According to r²SCAN, kesterite Ag₂ZnSiS₄ (biaxial ε∥ = -3%, (001) plane) has an energy relative to the unstrained cell of 8.066 meV/atom and a mean in-plane stress, positive in tension of -2.087 GPa.
According to GGA-PBEsol, tetragonal GdZrSb (I4/mmm) (at a pressure of 4 GPa) has a change in volume of -4.252 %.
At the PET-MAD-S 1.6 (machine-learned potential) level, PbSn2HgTe4 (Cmmm) shows a lowest optical phonon at the zone centre (negative if imaginary) of -36.30 cm⁻¹.
At the GGA-PBEsol level, monoclinic RhCo₂Ni₈ (C2/m) (biaxial ε∥ = -1.6%, (010) plane) shows a calculated band gap of 0.00 eV.
At the LAK level, orthorhombic RuPd₃Ni₂Si₃ (Amm2) shows a density of states within about 0.2 eV of the Fermi level of 0.453 states/eV per atom.
According to r²SCAN+D3(BJ), trigonal ordered Si₀.₅Ge₀.₁₂₅Sn₀.₃₇₅ (P3m1) has a density of states within about 0.2 eV of the Fermi level of 0.017 states/eV per atom.
At the HSE level, MnFe2Co (I4/mmm) (remark: doubtful: it relaxed to a cell whose proportions differ from the given one's by over 8%) shows a formation energy of 0.00 eV/atom.
At the LDA+SOC level, orthorhombic BaFePtP₂ (F222) shows a density of states within about 0.4 eV of the Fermi level of 0.696 states/eV per atom, a largest spin moment on one atom of 1.065 μB and a largest orbital moment on one atom, in size of 0.064 μB.
According to DFT-LDA, tetragonal Li₈Pb (I4/mmm) has a density of states within about 0.2 eV of the Fermi level of 0.389 states/eV per atom.
At the DFT-LDA level, tetragonal SrAuZnAs₂ (I4̄m2) (remark: doubtful: it includes the strain energy of another functional's geometry) shows a formation energy of -0.51 eV/atom.
According to r²SCAN, NaRhSe2 (R-3m) has a hole mass (harmonic mean over directions) of 1.607 m_e.
According to CHGNet 0.3.0 (machine-learned potential), monoclinic Fe₂CoMn₃ (P2/m) (-1.5% biaxial strain in (010), no Poisson relaxation) has an energy relative to the unstrained cell of 6.465 meV/atom and a mean in-plane stress, positive in tension of -6.870 GPa.